First-principles data

## m-HfO2, Ba_Hf–Zr_Hf, net charge -2 e
r2SCAN meta-GGA results
Bader charge on a single O atom at 4.3 Å from the defect centre: -1.33 e
Bader charge on a single O atom at 4.4 Å from the defect centre: -1.33 e

## Nb (Im-3m), substitutional Li solute on the Nb site at a coherent (112) twin boundary, laterally displaced from the ideal structure
PBEsol on r²SCAN geometries results
remark: not checked against measurements; the reference site may not be converged
segregation energy at the site closest to the fault plane (negative = bound): -0.136 eV

## ZB GaAs, Os_Ga defect, N↑ − N↓ equivalent to 0 μB at q = +1 and 1 μB at q = 0
HSE06 hybrid DFT results
remark: such energies were too low in their lab check
photon energy of vertical emission on electron capture at charge +1, if radiative: 0.44 eV
vertical electron photoionization energy of the defect in charge state 0: 0.76 eV
vertical photoluminescence energy for hole capture at charge 0: 0.59 eV
vertical optical transition energy for hole ionization at q = +1: 0.91 eV

## Ga-Zn-O in the amorphous phase (Ga:Zn at. ratio 1:2), Zn atom (bonded to 4 O; 3.82 Å from the defect) at an O vacancy holding one H (charge -1; as H on metal; the missing O was bonded to 1 Ga and 3 Zn; nearest metals Zn at 1.8 Å, Zn at 1.9 Å, Ga at 2.3 Å, Zn at 2.4 Å and Zn at 3.3 Å)
r2SCAN meta-GGA results
remark: such values missed their lab check; a learned potential made the glass; metals trap two of the electrons, and in HSE06 such forms are almost never as stable as charge +1; includes a lasting rearrangement of the glass
QCC C_Q for Zn-67: 25.1 MHz
ηQ: 0.05

## HfSiO4 (I41/amd), Sr on Hf's site, with the pure elements as reservoirs
r²SCAN with HSE06 band edges results
remark: not checked against measurements
E_form (EF at midgap): 4.23 eV
q minimizing the formation energy E_f(q) at EF = Eg/2 above the VBM: -2 e

## polar orthorhombic (Pca21) HfO2 with Ca on 3.12% of the cation sites, compensating vacancies on 1.56% of the O sites and uncompensated vacancies on 1.56% of the O sites, stress-free, one quasi-random Hf31CaO62 cell
HSE06 hybrid DFT results
remark: not checked against measurements
bulk modulus (Voigt–Reuss–Hill average): 212 GPa
modulus of rigidity (Hill average): 109 GPa

## bare Rh(111), band of the Ti-Cl stretch of Cl bonded to Ti (one mode per cell) at the reacting site after the step TiCl4 → TiCl3* + Cl*, 1.0 nm² cell
rev-vdW-DF2 results
remark: the product may have lower forms
average length of the bonds undergoing the stretching vibration: 2.219 Å

## β-PbF2(111) surface, reaction PbI* + F* + SiI4(g) → PbI2* + SiFI3(g) at a top Pb atom (originally bonded to 7 F), in-plane supercell area: 1.35 nm2
ωB97M-V//r²SCAN+rVV10 results
remark: not checked against measurements; may include a rearrangement of the surface
reaction energy for uptake of the ligand: -1.11 eV

## Ga-Zn-O in the amorphous phase (Ga:Zn at. ratio 2:1), O atom (neighbours Ga at 1.85 Å (which has 4 O), Ga at 1.91 Å (5 O), Ga at 2.00 Å (4 O); 2.62 Å from the defect) at interstitial H (charge -1; as H on metal; nearest metals Ga at 1.6 Å, Ga at 2.5 Å, Ga at 2.9 Å, Ga at 3.0 Å and Ga at 3.2 Å)
LAK on r²SCAN geometries results
remark: such values missed their lab check; a learned potential made the glass; usually not the lowest form at this charge; the sign means little, as η is near 1
¹⁷O quadrupole coupling C_Q (eQV_zz/h): -4.36 MHz
ηQ: 1

## gaseous FeF2(CO), name: carbonyldifluoroiron
binary-encounter-Bethe (BEB) theory on G0W0 levels//ωB97X-D3(BJ) results
remark: not checked against measurements
electron-impact total ionization cross section (TICS) at 10 eV: 0.00593 Å²
electron-impact total ionization cross section (TICS) at 12 eV: 0.0602 Å²
electron-impact total ionization cross section (TICS) at 15 eV: 0.453 Å²
electron-impact total ionization cross section (TICS) at 20 eV: 1.83 Å²
electron-impact total ionization cross section (TICS) at 30 eV: 4.42 Å²
electron-impact total ionization cross section (TICS) at 50 eV: 7.13 Å²

## Ga-Zn-O in the amorphous phase (Ga:Zn at. ratio 1:5), Zn atom (bonded to 4 O; 3.83 Å from the defect) at interstitial H (charge -1; as a hydroxyl; nearest metals Ga at 2.4 Å, Zn at 2.6 Å, Zn at 2.7 Å, Zn at 2.8 Å and Zn at 2.8 Å)
r2SCAN meta-GGA results
remark: not checked against measurements; a learned potential made the glass; metals trap two of the electrons, and in HSE06 such forms are almost never as stable as charge +1; includes a lasting rearrangement of the glass; without the cell's charged background, about 0.2 eV higher per unit of positive charge; with the core hole its sign may differ
Zn 1s XPS binding energy shift (initial-state approximation) referenced to the mean of all Zn sites in the defect-free film: -0.15 eV
ΔEB(Zn 1s, initial state) with respect to the same site in the defect-free cell: 0.15 eV

## a Si vacancy near the interface of Si3N4 on Si(111), 0.7 Å into the Si from interface 1, at a site bonded to 1 N + 3 Si
HSE06 hybrid DFT results
remark: one site in one model; a nearby site is lower; a lower state of another sort isn't counted; the defect moves or rebonds away from this site; includes a wider rearrangement of the stack; this method missed its lab check; includes rebonding
E − Ev of Si for the vertical +1 → 0 transition: 1.22 eV
E_relax after vertical transition (+1 → 0): 0.72 eV
mass-weighted displacement ΔQ between charge states +1 and 0: 11.4 amu^½ Å

## a Ge dangling bond (backed by three Ge) with added OH near the interface of HfO2 on Ge(001), 0.6 Å into the Ge from interface 2, the lower (001) face of Ge against HfO2
HSE06 hybrid DFT results
remark: one site in one model; the site was built around H, so may be tight; a lower structure may be missing; the passivant also bonds to other atoms; not checked against measurements
binding energy (positive if bound) relative to a free OH radical, charge -1 before and after: 2.56 eV

## wurtzite ZnO(0001) sandwiched between short-circuited Mo-terminated MoN(0001) electrodes, 8 cation planes thick, NiAs-type MoN strained to fit the film, single domain
LDA on r²SCAN+rVV10 geometries results
remark: the same calculation in r2SCAN+rVV10 missed its lab check; an interface reacted; a band edge is near the Fermi level in r2SCAN+rVV10, so carriers may spill into the film; includes any change in the interface's bonding
n-type SBH difference between polarization states (away from minus toward the electrode): 0.25 eV

## Mn at the (21-31) twin boundary in hcp Ru, most stable site, one solute atom per 0.93 nm²
r2SCAN meta-GGA results
closest Mn-Ru separation at the solute atom: 2.37 Å
Bader partial charge of the Mn impurity atom: 0.67 e
magnetic moment of the Mn solute (Hirshfeld): 3.11 Bohr magnetons
Voronoi polyhedral volume of the Mn solute atom: 14.0 Å^3

## Al7BN8 (Cm), Pb_Al defect, alloy with ordered site occupancy, 4b crystallographic site with 4 adjacent nitrogen atoms, 1.90 Å away on average
HSE06 hybrid DFT results
remark: spin-orbit coupling matters here, and is left out; the host's gap may be too narrow; this method missed its lab check
(1+/0) thermodynamic transition level above the valence band edge: 3.19 eV
(1+/0) thermodynamic transition level below the conduction band edge: 1.86 eV
(0/1-) thermodynamic transition level above the valence band edge: 3.43 eV
(0/1-) thermodynamic transition level below the conduction band edge: 1.61 eV